- monoclinic Zr2Nb2Si3 (zirconium niobium silicide) [No. 12]: PBEsol atomic volume 18 Å³ per atom
- orthorhombic MgCd4Zn2Te7 (magnesium cadmium zinc telluride) [No. 44], +2% uniaxial strain along [100], other dimensions held: HSE06 calculated min. direct gap 1.701 eV
- tetragonal iron difluoride [No. 139]: PBEsol+SOC net magnetic moment μ 0.0 Bohr magnetons per atom; vs measured: FeF2 (amorphous): saturation moment per atom 1.3 μB (film, approximate; saturated at high field, below 21 K, magnetization)
- rhombohedral NaLiSnTeO6 [No. 146]: SevenNet-l3i5 (machine-learned potential) enthalpy of formation -1.5 eV/atom
- ZrPtSe3Te [Cm]: rev-vdW-DF2 enthalpy of formation -0.7 eV/atom
- triclinic C18H16N2O4 [No. 2], at 3 GPa: r²SCAN+D3(BJ) longest H bond length in the first coordination shell 1.087 angstrom, ΔV/V -13.00 %
- monoclinic BiAs3Se6 [No. 11], -0.75% biaxial strain in the (001) plane: B3LYP calculated band gap E_g 1.5 eV
- CaVI4 [P2/m]: PET-OMat-S+D3(BJ) (machine-learned potential) modulus of rigidity (Hill average) 10.21 GPa, Hill-averaged Young's modulus 25.62 GPa, Poisson's ratio from the Hill-averaged bulk and shear moduli 0.255
- tetragonal strontium dioxide [No. 139], +2% uniaxial strain along [100]: MACE-MPA-0 (machine-learned potential) ΔE vs. the undeformed cell 2.424 meV atom⁻¹, σ (uniaxial, tension positive) 2.683 GPa
- rhombohedral Bi3S4 (bismuth sulfide) [No. 166]: LDA atomic volume 25 Å³ per atom
- hexagonal CaPdO3 (calcium palladium oxide) [No. 194], at 8 GPa: r²SCAN-L atomic volume 12 Å³ per atom
- tetragonal iron monoxide [No. 139]: PBEsol (remark: not the ground state) density ρ 6.166 g/cm^3, mean nearest-neighbour distance 2.075 angstrom, unit-cell parameter a 2.934 angstrom, c-axis lattice parameter 4.494 angstrom, ⟨d⟩ from the O site to its 6 NNs 2.132 angstrom; vs measured: FeO (wüstite, NaCl type, Fm-3m): density 5.7 g/cm³ (iron-deficient Fe1-xO)
- tetragonal Mn-Pt-Ni compound MnPt3Ni12 [No. 123]: HISS (remark: doubtful: the run may have ended in a false, metastable or unconverged electronic or spin state) net magnetic moment μ 0.9 Bohr magnetons per atom
- rhombohedral Hf3TiSe8 (hafnium titanium selenide) [No. 166], at 4.5 GPa: rev-vdW-DF2 DOS near E_F (about ±0.4 eV) 0.210 states/eV per atom
- HfZrSnSe6 [P3m1]: SCAN calculated band gap E_g 0.0 eV
- tetragonal In8As7Sb [No. 115], +3.6% biaxial strain in the (001) plane, other dimensions held: r2SCAN ΔE vs. the undeformed cell 26.22 meV atom⁻¹, average of the two in-plane principal stresses (tension taken as positive) 3.700 GPa
- trigonal Cd2HgSe3 (cadmium mercury selenide) [No. 156]: PBEsol modulus of rigidity (Hill average) 14.75 GPa, Hill-averaged Young's modulus 40.44 GPa, elastic constant C11 76.78 GPa, elastic constant C12 42.31 GPa, elastic constant C13 37.30 GPa, elastic constant C33 80.47 GPa
- orthorhombic Ni-In-Bi compound Ni2InBi3 [No. 38], on the lattice of Ag2InBi3: SOGGA DOS near E_F (about ±0.2 eV) 0.798 states/eV per atom
- Ta2Cr [I4/mmm], +1% uniaxial strain along [110], other dimensions held: LDA DOS near E_F (about ±0.2 eV) 1.170 states/eV per atom, average electron speed at the Fermi level 3.781 10⁵ m/s
- rhombohedral Ba2CoB2O6 [No. 166], +1.2% biaxial strain in the (0001) plane: r2SCAN spin polarisation in the vicinity of the Fermi level -100 %, highest spin moment of any atom 2.683 μB, ΔE vs. the undeformed cell 3.069 meV atom⁻¹, average of the two in-plane principal stresses (tension taken as positive) 3.553 GPa
- trigonal Al3SbAs2 [No. 164]: rVV10 DOS near E_F (about ±0.2 eV) 0.363 states/eV per atom
- Al5P2AsSb2 [R3m]: HSE06 calculated band gap E_g 0.8 eV
- orthorhombic Ir-Ga-Al compound Ir6GaAl5 [No. 65]: SevenNet-0 (machine-learned potential) enthalpy of formation -0.9 eV/atom
- tetragonal Ti-Zn-Pb compound Ti5ZnPb2 [No. 139], on the lattice of Ti5ZnGa2: r2SCAN DOS near E_F (about ±0.2 eV) 0.900 states/eV per atom